## atomic O adsorbed on bare GaP(110), coverage 0.80 per nm²
r²SCAN+rVV10 results
remark: a bond of the surface opens
minimum O-Ga distance between adsorbate O and surface Ga: 1.82 Å
minimum O-P distance between adsorbate O and surface P: 1.60 Å

## atomic O adsorbed on hydroxylated β-Ga2O3(010), with 5.8 terminal OH and 5.8 bridging OH per nm², surface coverage 0.73 /nm²
r²SCAN+rVV10 results
remark: at best metastable, as a reacted form is lower in r2SCAN+rVV10; a bond of the surface opens
minimum O-Ga distance between adsorbate O and surface Ga: 1.88 Å
shortest adsorbate O–surface O bond length: 1.49 Å

## MeOH adsorbed on bare GaAs(110), coverage 0.74 per nm², intact
r²SCAN+rVV10 results
minimum O-Ga distance between adsorbate O and surface Ga: 2.09 Å
largest Δd(C-O) on adsorption: 0.022 Å
largest Δd(O-H) on adsorption: 0.020 Å
largest Δd(C-H) on adsorption: -0.007 Å

## MeOH adsorbed on amorphous InGaZnO4 with 6.9 OH per nm², undissociated, 0.86 molecules/nm²
r²SCAN+rVV10 results
remark: one small patch, and a learned potential made the glass; the surface is metastable, as it has a lower form; at best metastable, as a reacted form is lower in r2SCAN+rVV10
minimum O-Ga distance between adsorbate O and surface Ga: 2.14 Å
shortest O-H···O hydrogen bond length, from the adsorbate's H to the acceptor: 1.63 Å
largest Δd(O-H) on adsorption: 0.035 Å
largest Δd(C-O) on adsorption: 0.011 Å
largest Δd(C-H) on adsorption: -0.004 Å

## atomic O adsorbed on GaN(10-10), with one F on each top Ga and one H on each top N, surface coverage 1.01 /nm²
r²SCAN+rVV10 results
remark: a bond of the surface opens
minimum O-Ga distance between adsorbate O and surface Ga: 1.80 Å
minimum O-N distance between adsorbate O and surface N: 1.43 Å